DFT results

Compound  Symmetry  System  Theory  Remark  Result
gaseous Co(MeCp)⁺  -  cation of: (methylcyclopentadienyl)cobalt  ωB97M-V//ωB97X-D3(BJ)  -  GS spin multiplicity 4
substitutional nitrogen impurity (N_O) in amorphous Ga2O3  -  on a threefold-coordinated O site with Ga neighbors at 1.79, 1.86 and 1.98 Å in the pristine host  DD-PBE0  a learned potential made the glass; not checked against measurements, and a related check on crystals missed; one site in one model  energy change on filling the oxygen vacancy from ½N2 (charge 0 before and -1 after, Fermi level at the conduction band edge, negative if favourable) -0.85 eV; energy change on filling the oxygen vacancy from ½N2 (charge +2 before and -1 after, Fermi level at the conduction band edge, negative if favourable) -4.54 eV
reaction Ru(CH2CHCH2)2(cod)(g) + 14 HCOOH(g) → Ru(s) + 28 CO(g) + 25 H2(g)  -  cod: 1,5-cyclooctadiene  optB88-vdW//rev-vdW-DF2  this method missed its lab check, putting depositions too far uphill  reaction energy from total electronic energies 32.51 eV; ΔG_rxn (200 °C, each gas at 1 bar) 0.67 eV; ΔG_rxn (300 °C, each gas at 1 bar) -4.62 eV; ΔG_rxn (400 °C, each gas at 1 bar) -9.96 eV
(0001) surface of β-Si3N4 with OH and NH coverages of 6.0 and 6.0 nm⁻²  -  Hf atom (in C8H25HfN4; bonded to 4 N, and to O of the surface) of reacted Hf(NMe2)4 (turned into C8H25HfN4 (with H from the slab, on O)), adsorbed at a surface density of 0.67 × 10¹⁴ per cm²  r2SCAN+rVV10  the surface is metastable, as it has a lower form; other products may be lower  length of the shortest hafnium–nitrogen bond 2.01 Å; longest Hf–N bond 2.32 Å; r(Hf_ads–O_surf) 2.16 Å; Δz above the uppermost heavy atom of the adsorbate-free surface 2.2 Å
amorphous Ta2O5 with 4.7 OH per nm²  -  reaction O-H* + Hf(OtBu)4 → O-Hf(OtBu)3* + tBuOH (Hf(OtBu)4 = tetrakis(tert-butoxo)hafnium), 1.27 nm² cell, gas at 10 Pa  transition-state theory on HSE06-D3(BJ)//r2SCAN+rVV10  r2SCAN+rVV10 missed its lab check on sticking probabilities; a higher saddle may lie on the way; a lower path may exist; crowded by its periodic images; one patch of a glass that a learned potential made; the slab has a lower form  Arrhenius activation energy of the reaction from the adsorbed state at 250 °C 0.09 eV; log10 of the first-order rate constant for reaction of the adsorbed species, in s⁻¹, at 250 °C 11.0; log10(k_−1/s⁻¹) for the reverse step at 250 °C 12.7; log10 of the reaction probability per impingement at T = 250 °C 0.0
bare TiN(100) surface  -  ordered monolayer of the alkyne C10H18 (R-C≡CH → RCC* + ½ H2, R = octyl), surface density 3.74 molecules per nm², 1 in each cell  optB88-vdW on rev-vdW-DF2 geometries  this kind of calculation missed its lab check; such changes were mostly too negative; noisy by about 0.05 eV  coating-induced work function change 0.75 eV
Al(C2H5)I(ads) → Al(C2H5)(ads) + I(ads) on Al-terminated Al3Ti(110)  -  -  rev-vdW-DF2  this method missed its lab check; the top lies below the separated reactants or products  activation energy from the adsorbed reactant 0.05 eV
a-InGaZnO (In:Ga:Zn = 2:1:2)  -  Ga atom (bonded to 4 O; 3.80 Å from the defect) at interstitial H (charge -1; as H on metal; nearest metals Zn at 1.6 Å, Zn at 1.7 Å, Ga at 2.8 Å, Zn at 3.3 Å and Ga at 3.3 Å)  LAK on r2SCAN geometries  such values missed their lab check; a learned potential made the glass; usually not the lowest form at this charge  ⁷¹Ga quadrupolar coupling constant C_Q -22.5 MHz
a-InGaZnO (In:Ga:Zn = 1:3:6)  -  O atom (bonded to 1 Ga and 3 Zn at 1.88 to 2.17 Å), pristine, quenched model 4  r2SCAN with semicore states  such values missed their lab check; a learned potential made the glass  ¹⁷O quadrupole coupling C_Q (eQV_zz/h) 3.45 MHz
reactant complex (RC) for the abstraction MoO2I2(g) + CH3(g) → MoO2I(g) + CH3I(g)  -  spin multiplicity 2  PW6B95-D3(BJ)//ωB97X-D3(BJ)  not checked against measurements  H(298 K) − ΣH(free reactants, 298 K) -2.3 kJ/mol
diamond cubic Si  Fd-3m  Ni on Si's site, charge +1, spin 1/2, about C3v symmetry, nucleus: Si with 1 Ni at 2.29 Å and 3 Si at 2.35 to 2.39 Å, 2.29 Å from the atom with the most spin, mean of 3 alike  DFT-HSE06  sensitive to the k-mesh; rough, as it's sensitive to the k-mesh; the isotropic part lacks core polarization  ²⁹Si isotropic hyperfine coupling constant -8.47 MHz; ²⁹Si dipolar hyperfine coupling T (A∥ = a_iso + 2T) -3.06 MHz
am-InGaZnO4  -  Ga atom (neighbours O at 1.82, 1.84, 1.85 and 1.92 Å; nearest metal In at 3.03 Å; 2.58 Å from the defect) at interstitial H (charge 0; as H on metal; nearest metals Zn at 1.8 Å, Ga at 2.5 Å, Ga at 2.6 Å, Ga at 2.8 Å and Zn at 2.9 Å)  DFT-r2SCAN  a learned potential made the glass; the structure isn't a minimum in HSE06; this method's Ga and In couplings were 30 to 70% too small in two measured radicals; the isotropic part lacks core polarization; this form is never the stable one in HSE06  isotropic hyperfine parameter for ⁶⁹Ga -34.7 MHz; smallest-magnitude principal value of the ⁶⁹Ga hyperfine tensor -33.7 MHz; principal ⁶⁹Ga HFCC (middle in magnitude) -34.2 MHz; largest-magnitude principal value of the ⁶⁹Ga hyperfine tensor -36.1 MHz
titanium monosilicide  Pnma  Ti–Si vacancy pair  r2SCAN + transition-state theory with r2SCAN vibrations  this method missed its lab check on diffusion in compounds; uses lower magnetic states in which it wasn't relaxed  log10(D_defect,c / cm² s⁻¹) at 300 °C -19.5
zinc oxide  -  C_O center, charge 0, spin 1, about C1 symmetry, nucleus: Zn with 3 O at 1.96 to 2.00 Å and 1 C at 2.01 Å, 2.01 Å from the atom with the most spin  DFT-HSE06  -  ⁶⁷Zn quadrupolar coupling constant CQ 5.99 MHz; quadrupolar asymmetry parameter ηQ 0.41; spin density integrated over the atom's Voronoi cell 0.084 electrons; PAW-sphere s spin population of the atom 0.010 electrons; spin-up minus spin-down p occupation in the atom's PAW sphere 0.028 electrons; d-orbital spin population in the atom's PAW sphere 0.038 electrons
the reaction TaNF2* + H* → TaNF* + HF* on N-terminated ε-TaN(10-11)  -  -  r2SCAN+rVV10//rev-vdW-DF2  the same calculation in rev-vdW-DF2 missed its lab check; the saddle is only one stage's, and another may be higher; freeing the products takes more than this barrier; DFT didn't follow the whole path; a reactant or product has no intact minimum  energy barrier measured from the isolated adsorbed reactants 3.36 eV
gas-phase reaction B(NEt2)3 + H2S → B(NEt2)2(SH) + HNEt2  -  -  PBE0-D3(BJ)  not checked against measurements  ΔH_298K for the reaction 13.7 kJ/mol; reaction entropy at a temperature of 298 K and a pressure of 1 bar 47 J/(mol K)